Compound & Case & Functional & Remark & Result \\
\hline
amorphous In-Ga oxide (In:Ga = 2:1) & O atom (bonded to 2 In and 1 Ga; 3.16 Å from the defect) at an O vacancy (charge +2; the missing O was bonded to 1 In and 2 Ga; nearest metals Ga at 2.6 Å, In at 2.7 Å, In at 2.9 Å, Ga at 2.9 Å and Ga at 3.5 Å) & r²SCAN & such values missed their lab check; a learned potential made the glass; includes a lasting rearrangement of the glass & ¹⁷O quadrupolar coupling constant C_Q 5.62 MHz; asymmetry parameter of the nuclear quadrupole interaction 0.33 \\
amorphous indium gallium zinc oxide with an atomic ratio of In:Ga:Zn = 2:1:1 & O atom (bonded to 1 In, 1 Ga and 1 Zn; 2.87 Å from the defect) at interstitial H (charge +1; as a hydroxyl; nearest metals Zn at 2.5 Å, In at 2.6 Å, Zn at 2.7 Å, Ga at 2.9 Å and Zn at 2.9 Å) & HSE06 on r²SCAN geometries & such values missed their lab check; a learned potential made the glass; includes a lasting rearrangement of the glass & ¹⁷O quadrupolar coupling constant C_Q 4.47 MHz \\
amorphous InGaZnO4 of low density (5.53 g/cm³) & O atom (bonded to 3 In and 1 Zn; 2.67 Å from the defect) at an O vacancy with one H 2.6 Å away (charge -1; as H on metal; the missing O was bonded to 2 In and 1 Zn; the metals nearest to the vacant site are In at 1.5 Å, In at 1.9 Å, Zn at 3.3 Å, Zn at 3.4 Å and Zn at 3.5 Å) & HSE06 on r²SCAN geometries & such values missed their lab check; a learned potential made the glass; the structure isn't a minimum in HSE06; metals trap two of the electrons, and in HSE06 such forms are almost never as stable as charge +1 & ¹⁷O quadrupolar coupling constant C_Q 2.36 MHz \\
amorphous indium gallium zinc oxide with an atomic ratio of In:Ga:Zn = 2:1:2 & O atom (bonded to 2 Ga and 1 Zn at 1.82 to 2.01 Å), defect-free, quenched sample 5 & HSE06 on r²SCAN geometries & such values missed their lab check; a learned potential made the glass & ¹⁷O quadrupolar coupling constant C_Q 5.73 MHz \\
amorphous indium gallium zinc oxide with an atomic ratio of In:Ga:Zn = 1:1:2 & O atom (neighbours Ga at 1.85 Å (which has 4 O), Zn at 1.90 Å (4 O), Ga at 1.94 Å (3 O); 3.09 Å from the defect) at an O vacancy holding one H (charge -1; as H on metal; the missing O was bonded to 1 Ga and 2 Zn; nearest metals Zn at 1.6 Å, Ga at 1.7 Å, Zn at 2.1 Å, Zn at 3.2 Å and Ga at 3.3 Å) & LAK on r²SCAN geometries & such values missed their lab check; a learned potential made the glass; it may ionize in a larger cell; metals trap two of the electrons, and in HSE06 such forms are almost never as stable as charge +1 & ¹⁷O quadrupolar coupling constant C_Q 4.89 MHz; asymmetry parameter of the nuclear quadrupole interaction 0.51 \\
amorphous indium gallium zinc oxide with an atomic ratio of In:Ga:Zn = 2:3:1 & O atom (bonded to 2 In, 1 Ga and 1 Zn; 3.14 Å from the defect) at interstitial H (charge +1; as a hydroxyl; nearest metals Ga at 2.3 Å, Ga at 2.5 Å, Ga at 2.5 Å, Ga at 2.9 Å and Zn at 3.0 Å) & HSE06 on r²SCAN geometries & such values missed their lab check; a learned potential made the glass; includes a lasting rearrangement of the glass & ¹⁷O quadrupolar coupling constant C_Q -3.35 MHz \\
amorphous indium gallium zinc oxide with an atomic ratio of In:Ga:Zn = 3:2:1 & O atom (bonded to 2 In and 1 Ga; 2.35 Å from the defect) at interstitial H (charge -1; as a hydroxyl; nearest metals Ga at 2.4 Å, Ga at 2.5 Å, In at 2.6 Å, In at 2.9 Å and Ga at 3.3 Å) & r²SCAN & such values missed their lab check; a learned potential made the glass; metals trap two of the electrons, and in HSE06 such forms are almost never as stable as charge +1 & ¹⁷O quadrupolar coupling constant C_Q -4.51 MHz; asymmetry parameter of the nuclear quadrupole interaction 0.73 \\
amorphous indium gallium zinc oxide with an atomic ratio of In:Ga:Zn = 1:3:6 & O atom (bonded to 4 Zn; 2.77 Å from the defect) at an O vacancy (charge 0; the missing O was bonded to 1 Ga and 3 Zn; nearest metals Ga at 1.6 Å, Zn at 1.7 Å, Zn at 1.8 Å, Zn at 2.7 Å and Zn at 3.0 Å) & r²SCAN & such values missed their lab check; a learned potential made the glass & ¹⁷O quadrupolar coupling constant C_Q -2.91 MHz; asymmetry parameter of the nuclear quadrupole interaction 0.53 \\
a-InZnO (In:Zn = 1:3) & O atom (bonded to 1 In and 3 Zn at 2.01 to 2.13 Å), defect-free, quenched sample 5 & HSE06 on r²SCAN geometries & such values missed their lab check; a learned potential made the glass; the sign means little, as η is near 1 & ¹⁷O quadrupolar coupling constant C_Q 1.39 MHz \\
amorphous In-Ga-Zn oxide (In:Ga:Zn = 5:1:3) & O atom (bonded to 2 In and 2 Zn; 3.58 Å from the defect) at an O vacancy holding two H (charge +2; as one H on metal and a hydroxyl; the missing O was bonded to 2 In and 2 Zn; nearest metals In at 1.9 Å, Zn at 2.1 Å, Zn at 2.2 Å, In at 2.6 Å and Zn at 3.7 Å) & r²SCAN & such values missed their lab check; a learned potential made the glass & ¹⁷O quadrupolar coupling constant C_Q 2.81 MHz; asymmetry parameter of the nuclear quadrupole interaction 0.46 \\
amorphous indium gallium zinc oxide with an atomic ratio of In:Ga:Zn = 4:1:1 & O atom (bonded to 4 In; 3.60 Å from the defect) at an O vacancy (charge 0; the missing O was bonded to 4 In; nearest metals In at 1.9 Å, In at 2.2 Å, In at 2.3 Å, In at 2.7 Å and In at 3.9 Å) & LAK on r²SCAN geometries & such values missed their lab check; a learned potential made the glass & ¹⁷O quadrupolar coupling constant C_Q -2.88 MHz \\
a-InGaO (In:Ga = 1:1) & O atom (bonded to 3 In at 2.10 to 2.12 Å), defect-free, quenched sample 5 & r²SCAN & such values missed their lab check; a learned potential made the glass & ¹⁷O quadrupolar coupling constant C_Q 4.68 MHz; asymmetry parameter of the nuclear quadrupole interaction 0.79 \\
amorphous Ga-Zn oxide (Ga:Zn = 1:5) & O atom (bonded to 4 Zn at 1.90 to 1.97 Å), defect-free, quenched sample 5 & HSE06 on r²SCAN geometries & such values missed their lab check; a learned potential made the glass & ¹⁷O quadrupolar coupling constant C_Q -1.63 MHz \\
amorphous indium gallium zinc oxide with an atomic ratio of In:Ga:Zn = 10:1:1 & O atom (bonded to 4 In; 3.69 Å from the defect) at an O vacancy (charge +2; the missing O was bonded to 4 In; nearest metals In at 2.1 Å, In at 2.2 Å, In at 2.5 Å, In at 2.6 Å and Zn at 3.4 Å) & HSE06 on r²SCAN geometries & such values missed their lab check; a learned potential made the glass & ¹⁷O quadrupolar coupling constant C_Q 2.02 MHz \\
amorphous Ga-Zn oxide (Ga:Zn = 1:2) & O atom (bonded to 1 Ga and 2 Zn; 2.55 Å from the defect) at interstitial H (charge -1; as H on metal; nearest metals Zn at 1.7 Å, Zn at 1.8 Å, Zn at 1.9 Å, Zn at 2.6 Å and Zn at 3.3 Å) & HSE06 on r²SCAN geometries & such values missed their lab check; a learned potential made the glass; usually not the lowest form at this charge & ¹⁷O quadrupolar coupling constant C_Q 4.76 MHz \\
amorphous In-Ga oxide (In:Ga = 1:5) & O atom (bonded to 3 Ga; 3.18 Å from the defect) at interstitial H (charge -1; as H on metal; nearest metals Ga at 1.5 Å, Ga at 2.7 Å, Ga at 2.8 Å, Ga at 2.9 Å and Ga at 3.1 Å) & r²SCAN & such values missed their lab check; a learned potential made the glass; usually not the lowest form at this charge & ¹⁷O quadrupolar coupling constant C_Q 5.66 MHz; asymmetry parameter of the nuclear quadrupole interaction 0.15 \\
amorphous indium gallium zinc oxide with an atomic ratio of In:Ga:Zn = 3:1:1 & O atom (bonded to 2 In and 1 Ga at 1.91 to 2.13 Å), defect-free, quenched sample 5 & r²SCAN & such values missed their lab check; a learned potential made the glass & ¹⁷O quadrupolar coupling constant C_Q 5.59 MHz; asymmetry parameter of the nuclear quadrupole interaction 0.71 \\
amorphous In-Zn oxide (In:Zn = 1:5) & O atom (bonded to 4 Zn at 1.93 to 2.20 Å), defect-free, quenched sample 3 & HSE06 on r²SCAN geometries & such values missed their lab check; a learned potential made the glass & ¹⁷O quadrupolar coupling constant C_Q 4.27 MHz \\
a-InGaO (In:Ga = 3:1) & O atom (bonded to 3 In and 1 Ga at 1.88 to 2.28 Å), defect-free, quenched sample 6 & r²SCAN & such values missed their lab check; a learned potential made the glass & ¹⁷O quadrupolar coupling constant C_Q -3.37 MHz; asymmetry parameter of the nuclear quadrupole interaction 0.48 \\
a-InZnO (In:Zn = 2:1) & O atom (bonded to 4 In; 2.37 Å from the defect) at an O vacancy holding one H (charge +1; as H on metal; the missing O was bonded to 4 In and 1 Zn; nearest metals Zn at 2.1 Å, In at 2.3 Å, In at 2.3 Å, In at 2.5 Å and In at 2.7 Å) & HSE06 on r²SCAN geometries & such values missed their lab check; a learned potential made the glass & ¹⁷O quadrupolar coupling constant C_Q 3.42 MHz \\
amorphous indium gallium zinc oxide with an atomic ratio of In:Ga:Zn = 1:2:1 & O atom (bonded to 1 In and 2 Ga at 1.87 to 2.19 Å), defect-free, quenched sample 5 & HSE06 on r²SCAN geometries & such values missed their lab check; a learned potential made the glass & ¹⁷O quadrupolar coupling constant C_Q 5.95 MHz \\
amorphous indium gallium zinc oxide with an atomic ratio of In:Ga:Zn = 1:3:2 & O atom (bonded to 1 In and 2 Ga; 3.99 Å from the defect) at an O vacancy holding two H (charge +2; as one H on metal and a hydroxyl; the missing O was bonded to 2 Ga and 2 Zn; nearest metals Zn at 1.5 Å, Ga at 1.9 Å, Zn at 2.2 Å, Ga at 2.3 Å and Ga at 3.3 Å) & LAK on r²SCAN geometries & such values missed their lab check; a learned potential made the glass & ¹⁷O quadrupolar coupling constant C_Q 5.05 MHz \\
a-InZnO (In:Zn = 1:2) & O atom (bonded to 1 In and 3 Zn at 1.95 to 2.15 Å), defect-free, quenched sample 6 & r²SCAN & such values missed their lab check; a learned potential made the glass & ¹⁷O quadrupolar coupling constant C_Q -2.35 MHz; asymmetry parameter of the nuclear quadrupole interaction 0.85 \\
amorphous indium gallium zinc oxide with an atomic ratio of In:Ga:Zn = 5:1:6 & O atom (bonded to 2 In and 2 Zn; 3.29 Å from the defect) at an O vacancy (charge 0; the missing O was bonded to 2 In and 2 Zn; nearest metals In at 1.6 Å, In at 1.9 Å, Zn at 2.3 Å, Zn at 2.7 Å and Zn at 2.9 Å) & LAK on r²SCAN geometries & such values missed their lab check; a learned potential made the glass & ¹⁷O quadrupolar coupling constant C_Q -1.97 MHz \\